DFT results

Compound  Case  Functional  Remark  Result
amorphous InGaZnO$_4$ cooled from the melt at 3 K/ps  24 Zn atoms, no defects, quench #2  DFT-r2SCAN  such values missed their lab check; a learned potential made the glass  average magnitude of the ⁶⁷Zn quadrupole coupling constant C_Q over all Zn atoms 20.6 MHz; mean absolute ⁶⁷Zn quadrupolar coupling constant C_Q over the 20 sites coordinated by 4 O atoms 20.1 MHz; mean absolute ⁶⁷Zn quadrupolar coupling constant C_Q over the 4 sites coordinated by 5 O atoms 23.3 MHz
amorphous In-Zn-O with In:Zn = 1:1  36 Zn atoms, no defects, quench #4  LAK on r²SCAN geometries  such values missed their lab check; a learned potential made the glass  average magnitude of the ⁶⁷Zn quadrupole coupling constant C_Q over all Zn atoms 22.0 MHz; mean absolute ⁶⁷Zn quadrupolar coupling constant C_Q over the 32 sites coordinated by 4 O atoms 22.2 MHz; mean absolute ⁶⁷Zn quadrupolar coupling constant C_Q over the 4 sites coordinated by 5 O atoms 20.8 MHz